We ran PBE on Mg₂SSe₅Zn₄ in P3m1 and found that its lattice constant a is 4.071 Å, its lattice constant c is 20.12 Å, its density is 4.238 g/cm³, its mean distance to the nearest neighbour is 2.476 Å, its shortest distance from Mg to its first shell of neighbours is 2.538 Å and its longest distance from Mg to its first shell of neighbours is 2.603 Å. When Cs2CdS2O6 in R-3m is calculated with PBEsol (remark: without LO-TO splitting), the top optical phonon is 925 cm⁻¹. We ran PBE on a free-standing 2D crystal of Bi₂Te₃ (bismuth(III) telluride) and found that its calculated band gap is 1.02 eV. We ran HSEsol on AlIn₂N₄Sc in P3m1 and found that its calculated smallest direct gap is 1.815 eV. We ran r2SCAN on ordered Ta₀.₅Nb₀.₅C in P4/mmm (+0.75% uniaxial strain along [110]) and found that its lattice constant a is 3.173 Å, its lattice constant c is 4.467 Å, its density is 11.00 g/cm³, its mean distance to the nearest neighbour is 2.234 Å, its shortest distance from C to its first shell of neighbours is 2.234 Å and its longest distance from C to its first shell of neighbours is 2.254 Å. We ran PBE on L11 CuPt and found that its density of states within about 0.2 eV of the Fermi level is 0.433 states/eV per atom and its mean Fermi velocity is 7.277 10⁵ m/s. We ran r2SCAN on ordered CoGe₀.₅Si₀.₅ in Pmn2₁ and found that its net moment is 0.26 μB per atom. We ran LDA on N₃TiWZr in P3m1 and found that its density of states within about 0.2 eV of the Fermi level is 0.449 states/eV per atom. When La2RuAlO6 in P4/mmm is calculated with RPBE (remark: doubtful: it includes the strain energy of another functional's geometry), the energy of formation is -2.40 eV per atom. We ran r2SCAN on B₄CeCo₆Y in P6/mmm and found that its density of states within about 0.4 eV of the Fermi level is 0.525 states/eV per atom. We ran r2SCAN on B2NSb in C2/m (remark: doubtful: it includes the strain energy of another functional's geometry) and found that its energy of formation is 0.12 eV per atom. When ordered Ta₀.₅Nb₀.₅Co₃ in P4/mmm (+1.6% biaxial strain in the (001) plane) is calculated with PBE, the density of states within about 0.2 eV of the Fermi level is 0.988 states/eV per atom. We ran vdW-DF on Ge₃Ni₂PdTaTi₂ in Amm2 (+0.75% biaxial strain in the (001) plane) (remark: doubtful: the average over energy may be far from the value at the Fermi level itself, and can even change the other way) and found that its density of states within about 0.2 eV of the Fermi level is 0.604 states/eV per atom. When ScAlO3 in R3c is calculated with LDA, the hole mass (harmonic mean over directions) is 1.112 m_e. We ran r2SCAN on ordered Sn₀.₂₅Si₀.₇₅O₂ in Immm and found that its volume is 8.9 Å³ per atom. We ran r2SCAN on C₂FSc₃ in P3̄m1 and found that its volume is 13.2 Å³ per atom.